Within ωB97X-D3(BJ), gaseous MoCl5(OH)⁺ (doublet, rearranged, cation of: pentachloro(hydroxo)molybdenum) is found to have a ZPVE of 0.537 eV, an ω_min (harmonic) of 45 cm⁻¹ and a maximum harmonic wavenumber ν̃_max of 3786 cm⁻¹. An ordered monolayer of the phosphonic acid C7H9O3P (R-PO(OH)2 → RPO3H* + H*, R = benzyl, H* on a surface anion) on unmodified Cu2O (111) surface (Γ = 4.84 molecules nm⁻², 3/cell) was studied in r2SCAN+rVV10 on rev-vdW-DF2 geometries (remark: not checked against measurements; a non-stoichiometric surface may be more stable; not every molecule is bonded to the surface; protons moved, so the layer isn't quite the equation's product; includes a rearrangement of the surface), where its reaction energy per molecule relative to the uncoated surface and gas-phase molecules (negative = favorable) equals -2.39 eV. Within rev-vdW-DF2, the reaction Sc(Me-amd)Cp2* → ScCp2* + Me-amd* on Al/Sc-terminated Al3Sc(111) (Me-amd: N,N'-dimethylacetamidinate) (remark: this method missed its lab check; only an estimate, as no saddle converged) is found to have a forward barrier E_a,fwd, referenced to the adsorbed reactant of 0.24 eV and an E_TS relative to the gas-phase reactant of -1.01 eV. An O atom (bonded to 1 In, 1 Ga and 1 Zn at 1.82 to 2.13 Å) in amorphous multicomponent oxide with In, Ga and Zn cations in a mole ratio of 3:2:1 (pristine, quenched model 2) was studied in HSE06 on r2SCAN geometries (remark: such values missed their lab check; a learned potential made the glass), where its ¹⁷O quadrupolar coupling constant C_Q equals 5.43 MHz.